Computed values

a-InGaZnO (In:Ga:Zn = 2:1:3), Ga atom (with a share of the trapped electrons; neighbours O at 1.85, 1.95 and 1.98 Å; nearest metal In at 2.66 Å; 2.41 Å from the defect) at interstitial H (charge -1; as a hydroxyl; nearest metals Zn at 2.4 Å, Ga at 2.4 Å, In at 2.6 Å, In at 2.8 Å and Zn at 3.0 Å) | r2SCAN meta-GGA (remark: not checked against measurements; a learned potential made the glass; metals trap two of the electrons, and in HSE06 such forms are almost never as stable as charge +1; without the cell's charged background, about 0.2 eV higher per unit of positive charge; with the core hole its sign may differ) | Ga 1s binding energy shift without final-state effects, relative to the Ga average in the defect-free film: 0.26 eV | initial-state ΔBE(Ga 1s) vs. the same atom without the defect: 0.21 eV
coherent, periodic (111) multilayer of perovskite-phase BaTiO<sub>3</sub> and BaSnO<sub>3</sub>, 2 and 2 cation planes in turn, stress-free, space group R-3m | r2SCAN+rVV10 (remark: not checked against measurements; its symmetry isn't settled) | effective number of neighbours coordinating titanium: 6 | maximum titanium offset with respect to its site in the ideal structure: 0.03 angstrom | average Sn–ligand bond length: 2.060 angstrom | shortest nearest-neighbour bond length at Sn sites: 2.048 angstrom | effective number of neighbours coordinating tin: 6 | maximum tin offset with respect to its site in the ideal structure: 0.04 angstrom
anatase titanium(IV) oxide, substitutional cobalt impurity at the titanium site (Co<sub>Ti</sub>) | DD-RSH-CAM (remark: less sure for a partly filled d or f shell; this method missed its lab check) | (4+/3+) transition level above the valence band: 1.04 eV | (4+/3+) transition level below the conduction band: 3.62 eV
amorphous InGaO_x (In/Ga = 1/5), O atom (bonded to 1 In and 2 Ga; 3.16 Å from the defect) at interstitial H (charge +1; as a hydroxyl; nearest metals Ga at 2.4 Å, Ga at 2.5 Å, Ga at 2.9 Å, In at 3.0 Å and Ga at 3.1 Å) | r2SCAN meta-GGA (remark: such values missed their lab check; a learned potential made the glass; includes a lasting rearrangement of the glass) | C_Q(¹⁷O): 4.69 MHz | asymmetry parameter η of the electric field gradient tensor: 0.71
a-InGaZnO (In:Ga:Zn = 1:3:6), nearest metal to an H on metal at an O vacancy holding two H (charge 0) | r2SCAN meta-GGA (remark: such values missed their lab check; a learned potential made the glass; some sites include a lasting rearrangement of the glass) | mean abs(C_Q) of ⁷¹Ga for 7 sites with Ga as that atom: 18.7 MHz | min abs(C_Q) of ⁷¹Ga for 7 sites with Ga as that atom: 8.4 MHz | largest magnitude of the ⁷¹Ga quadrupole coupling constant C_Q over 7 sites where the metal is Ga: 30.8 MHz | 1σ dispersion of the absolute quadrupole coupling constant C_Q of gallium-71 over 7 sites occupied by gallium: 8.2 MHz
HfZrO4 [Pc], Cr on Hf's site, net spin 2 μB at charge 0 and 3 μB at charge -1 | HISS (remark: such barriers missed their lab check, and real ones can be far lower) | ΔE<sub>b</sub> for electron capture, q = 0 (classical, from potential energy curves along the configuration coordinate): 1.68 eV | E<sub>b</sub> (Marcus), electron capture, q = 0: 2.00 eV
amorphous In-Ga oxide (In:Ga = 3:1), O atom (of a hydroxyl; neighbours Ga at 1.88 Å (which has 5 O), In at 2.16 Å (6 O), In at 2.63 Å (6 O); H at 0.991 Å; 0.99 Å from the defect) at interstitial H (charge -1; as a hydroxyl; nearest metals Ga at 2.3 Å, Ga at 2.4 Å, In at 2.8 Å, In at 3.0 Å and In at 3.1 Å) | r2SCAN meta-GGA (remark: not checked against measurements; a learned potential made the glass; it may ionize in a larger cell; metals trap two of the electrons, and in HSE06 such forms are almost never as stable as charge +1; without the cell's charged background, about 0.2 eV higher per unit of positive charge; with the core hole its sign may differ) | O 1s binding energy shift without final-state effects, relative to the O average in the defect-free film: 0.23 eV | initial-state ΔBE(O 1s) vs. the same atom without the defect: 0.38 eV
elementary step HCHO* → HCO* + H* on PF<sub>3</sub>-covered Ir(111) with 2.9 preadsorbed PF<sub>3</sub> per nm², 1.03 nm² cell | harmonic transition-state theory on r2SCAN+rVV10//rev-vdW-DF2 (remark: the same calculation in rev-vdW-DF2 missed its lab check on clean surfaces' barriers; any barrier to entering the layer is left out; the saddle is mainly another motion than the bond's breaking) | log10 of the reactive uptake coefficient at 300 °C, excluding site blocking by the layer: 0.0
columbium [Im-3m, no. 229], Re_Nb at the 1/2⟨111⟩ edge dislocation, Burgers vector 1/2⟨111⟩, line along ⟨112⟩, glide plane (110), one defect per 8.0 Å of line | DFT (PBEsol) | d<sub>NN</sub>(Re) in the bulk: 2.78 angstrom | Löwdin atomic charge on Re (bulk): 0.16 e
tetragonal strontium titanium trioxide [I4/mcm, no. 140], substitutional iridium impurity at the titanium site (Ir<sub>Ti</sub>), charge +1, spin 1, about C1 symmetry, nucleus: Ti with 6 O at 1.86 to 2.11 Å, 3.99 Å from the atom with the most spin, mean of 2 alike | HSE06 hybrid DFT (remark: not checked against measurements; some of the distortion may be the host's own) | e²qQ/h of ⁴⁷Ti: 17.4 MHz | η<sub>Q</sub>: 0.34
Cu substituting for Ti at the Σ3 (112)[1-10] symmetric tilt grain boundary in rock-salt TiN, one solute atom per 0.88 nm² | r2SCAN meta-GGA (remark: not checked against measurements) | lowest segregation energy, referenced to a substitutional site in bulk TiN (negative values favour segregation): -0.89 eV
a-InGaZnO (In:Ga:Zn = 2:3:1), O atom (neighbours Zn at 2.01 Å (which has 3 O), In at 2.12 Å (5 O), In at 2.15 Å (6 O), In at 2.30 Å (6 O); 2.71 Å from the defect) at an O vacancy (charge 0; the missing O was bonded to 2 In, 1 Ga and 1 Zn; nearest metals Zn at 1.6 Å, Ga at 1.7 Å, In at 2.4 Å, In at 2.6 Å and In at 3.5 Å), 1 eV broadening, energy scale calibrated to ZnO's measured peak | r2SCAN with a full core hole (remark: such values missed their lab check; a learned potential made the glass) | E<sub>onset</sub> (O K-edge, σ = 0.25 Mb): 531.62 eV | O K-edge XAS centroid (528–548 eV): 538.26 eV | O K-edge NEXAFS peak position (1st of 2): 533.5 eV | O K-edge XAS peak position (peak 2 of 2): 539.0 eV
NbN(100) slab, initially bare, with H surface coverage of 1.3 atoms per square nanometre, removal of one surface atom as NbH(g), 0.78 nm² cell | rev-vdW-DF2//r2SCAN+rVV10 (remark: not checked against measurements; an upper bound) | E<sub>rem</sub>, lowest value among the sites found, any ligands sourced from the surface: 8.86 eV
glassy TiSi<sub>2</sub>O<sub>6</sub>, one Ne atom, at one cell's lowest site, centred 3.02 Å from the nearest atom of the undisturbed glass, closest contact Ne to O 3.02 Å | r2SCAN+rVV10 (remark: not checked against measurements; a learned potential made the glass) | incorporation energy E<sub>inc</sub> (free-gas reference, negative means bound): -0.16 eV | zero-point vibrational energy (ZPVE) correction to the solution energy: 0.01 eV
zinc-blende gallium monoarsenide, substitutional iridium impurity at the gallium site (Ir<sub>Ga</sub>), charge +1, 1 unpaired electron | HSE06 hybrid DFT (remark: rough, as its electronic state depends on the k-points) | distance between Ir and its 4 nearest As neighbours: 2.39 angstrom | harmonic iridium–arsenic stretch constant for the 4 closest arsenic atoms: 9.3 eV/Å²
InGaZnO<sub>4</sub> (amorphous, quench rate = 3 K/ps), O atom (bonded to 1 In, 1 Ga and 2 Zn; 1.86 Å from the defect) at interstitial H (charge +1; as a hydroxyl; nearest metals In at 2.6 Å, In at 2.6 Å, In at 2.6 Å, Zn at 2.7 Å and Zn at 3.0 Å) | LAK on r2SCAN geometries (remark: such values missed their lab check; a learned potential made the glass) | C_Q(¹⁷O): 2.14 MHz
MgO [Fm-3m], Na on Mg's site next to a vacancy of Mg, charge -1, spin 1, about C2v symmetry | DD-PBE0 on HSE06 geometries | total spin population on the Mg atoms: -0.01 electrons | total spin population on the Na atoms: 0.00 electrons | total spin population on the O atoms: 2.01 electrons
bare bixbyite Y2O3(111), surface Y atom (bonded to 5 O, and to C of the adsorbate; 0.9 Å below the adsorbate-free surface's top heavy atom) beside reacted SiMe3Cl (split into C3H9Si (on O and Y) and Cl (on Y)), coverage 0.52 per nm² | HSE06 ΔSCF on r2SCAN+rVV10 geometries (remark: its lab check passed, but had no case like this; other products may be lower; less sure for a transition metal in a compound) | XPS chemical shift of Y 3d5/2 from the substrate component: 0.43 eV
amorphous In-Zn oxide (In:Zn = 2:1), In atom (neighbours O at 2.00, 2.13, 2.15, 2.17 and 2.17 Å; nearest metal Zn at 2.98 Å; 4.38 Å from the defect) at an O vacancy holding one H (charge 0; as H on metal; the missing O was bonded to 3 In; nearest metals In at 2.1 Å, In at 2.2 Å, In at 2.8 Å, In at 2.9 Å and In at 3.5 Å) | r2SCAN meta-GGA (remark: not checked against measurements; a learned potential made the glass; the structure isn't a minimum in HSE06; this method's Ga and In couplings were 30 to 70% too small in two measured radicals; the isotropic part lacks core polarization; this form is never the stable one in HSE06) | ¹¹⁵In isotropic hyperfine coupling constant: -34.8 MHz | principal value of A(¹¹⁵In) with the smallest magnitude: -33.5 MHz | second-strongest principal hyperfine coupling to the indium-115 nucleus: -34.8 MHz | ¹¹⁵In HFCC (largest-magnitude principal component): -36.2 MHz
alpha-aluminum(III) oxide [R-3c, no. 167], substitutional germanium impurity at the aluminum site neighboring a substitutional silicon impurity at the aluminum site (Ge<sub>Al</sub>–Si<sub>Al</sub>), charge +1, spin 1/2, about C1 symmetry, nucleus: O with 3 Al at 1.85 to 2.00 Å and 1 Ge at 1.87 Å, 1.87 Å from the atom with the most spin | PBEsol on HSE06 geometries (remark: this charge is never the stable one; the sign means little, as η is near 1) | nuclear quadrupole coupling constant of ¹⁷O: -2.86 MHz
interstitial H in amorphous Ga-Sn oxide (Ga:Sn = 1:1) | HSE06 hybrid DFT (remark: a learned potential made the glass; not checked against measurements; some of its traps are shallow in r2SCAN, and may ionise in a larger cell) | standard deviation across sites of the energy of a hydroxyl next to two trapped electrons relative to the hydride in charge state -1: 0.45 eV
amorphous In-Ga oxide (In:Ga = 2:1), O atom (bonded to 2 In and 1 Ga; to 3 In and 1 Ga without the defect; 2.29 Å from the defect) at an O vacancy (charge +2; the missing O was bonded to 2 In and 1 Ga; nearest metals Ga at 2.0 Å, In at 2.2 Å, In at 2.6 Å, In at 3.0 Å and Ga at 3.4 Å) | LAK on r2SCAN geometries (remark: such values missed their lab check; a learned potential made the glass) | C_Q(¹⁷O): 4.95 MHz
one-electron reduction of aqueous [CeF₃(H₂O)₅]⁺ to neutral [CeF₃(H₂O)₄] with release of H₂O | r2SCAN-D4/SMD//B3LYP-D4 with no outer waters and a literature proton hydration energy (remark: the same calculation in ωB97M-V/SMD missed its lab check; the method's mean absolute error on like measurements is 0.26 V; Ce's f orbital was held fixed, which can move it by several kJ/mol) | standard reduction potential E° versus the standard hydrogen electrode: 0.07 V
exchange reaction MoCl<sub>4</sub>(g) + Al(C<sub>2</sub>H<sub>5</sub>)<sub>3</sub>(g) → Mo(C<sub>2</sub>H<sub>5</sub>)Cl<sub>3</sub>(g) + Al(C<sub>2</sub>H<sub>5</sub>)<sub>2</sub>Cl(g) | transition-state theory with Eckart tunneling on r2SCAN-D4//ωB97X-D3(BJ) (ωB97X-V for some structures) (remark: not checked against measurements; in ωB97M-V at 300 °C it's limited by collisions, so only an upper bound; a far lower saddle may exist; overstated, as the saddle lies below the reactants) | log10 k at 100 °C (high-pressure limit, k in cm³ molecule⁻¹ s⁻¹): -9.6 | log10 k at 200 °C (high-pressure limit, k in cm³ molecule⁻¹ s⁻¹): -9.5 | log10 k at 300 °C (high-pressure limit, k in cm³ molecule⁻¹ s⁻¹): -9.5 | log10 k at 400 °C (high-pressure limit, k in cm³ molecule⁻¹ s⁻¹): -9.5
bare, distorted (100) surface of cubic TaN, N atom (bonded to 2 C and Ta, and to Ta of the surface; N-C 1.47 Å, N-Ta 2.27 Å, N-surface Ta 2.33 Å) of intact adsorbed Ta(NMe2)5, coverage 0.65 per nm² | r2SCAN ΔSCF on r2SCAN+rVV10 geometries (remark: its lab check passed, but had no case like this; the thin slab distorts; the surface is metastable, as it has a lower form; partly dissociated, with a bond stretched by over 18%; the slab is probably too thin, so it may be 0.4 eV off) | N 1s core-level binding energy relative to E<sub>F</sub> (calibrated against one experimental peak): 399.30 eV | XPS chemical shift of N 1s from the substrate component: 0.87 eV | initial-state part of BE(N 1s) − BE(substrate N 1s): -0.19 eV | final-state contribution to the N 1s core-level shift relative to the substrate peak: 1.06 eV
zinc-blende GaP [F-43m], O on P's site next to a vacancy of Ga, charge -2, C3v symmetry, local vibrational mode: the highest of 2, 2-fold degenerate | RPBE at r2SCAN's lattice (remark: the cell may be too small) | harmonic wavenumber for a supercell of 64 lattice sites with single-k-point sampling: 426 1/cm
monoclinic HfO2 [P21/c], In on Hf's site next to S on O's site, in its lowest form at each charge | HSE06 hybrid DFT (remark: its two charges lie on unlike sites or axes; not checked against measurements) | (3+/+) transition level above the valence band: 1.82 eV | dε(+3/+1)/dP, referenced to the VBM: -17 meV/GPa | d[E<sub>C</sub> − ε(+3/+1)]/dP: 18 meV/GPa
the reaction AlI3* → AlI2* + I* on Al/Ni-terminated NiAl(110) precovered with 1.2 iPr-dad per nm², 1.64 nm² cell, iPr-dad: 1,4-diisopropyl-1,4-diazabutadiene | rev-vdW-DF2 (remark: this method missed its lab check on clean surfaces' barriers; an adsorbed state may be short-lived; an earlier saddle may be higher) | activation energy (E<sub>a</sub>) relative to the adsorbed reactant state: 0.13 eV
wurtzite AlN co-doped with 12.5% Mg and 12.5% Hf on the cation sublattice, with the dopants restricted to every other basal plane, stress-free, Al36Mg6Hf6N48 cell | HSE06 on r2SCAN+rVV10 geometries (remark: this method missed its lab check) | calculated band gap E<sub>g</sub> (counting any defect levels): 3.68 eV
second transition state for Cd–S bond cleavage in Cd(OH)(H<sub>2</sub>O)<sub>2</sub>-SH (CdS cluster model) by HF in aqueous solution, 3 further explicit waters, etchant at 1 mol/L, a path on which the metal first binds the new group; at this point: Cd-S breaks | ωB97M-V/SMD//B3LYP-D4 | Cd-S WBO (bond to leaving group): 0.03 | IAO partial charge of the central Cd: 1.59 e | IAO-derived partial atomic charge on the S being displaced: -0.80 e
(001)-oriented polar orthorhombic Hf<sub>0.5</sub>Zr<sub>0.5</sub>O<sub>2</sub> (space group Pca2_1) between short-circuited (110)-oriented molybdenum electrodes, 8 cation planes thick, ordered alloy, bcc Mo strained to fit the film, abrupt single-domain model, polarization counted from cubic fluorite, with V in place of all the outermost cations and 1/2 O added for each outermost cation at its top interface | r2SCAN+rVV10 (remark: not checked against measurements) | areal energy difference ΔE/A (polarised up minus polarised down): -0.82 J/m^2 | top-electrode bias that makes the up and down polarization states degenerate, to first order: 0.76 V
elemental tantalum [Im-3m, no. 229], Be<sub>i</sub> diffusion | optB86b-vdW on r2SCAN geometries (remark: the same calculation in r2SCAN missed its lab check) | highest transition-state energy, with the substitutional dopant as the zero of energy: 1.82 eV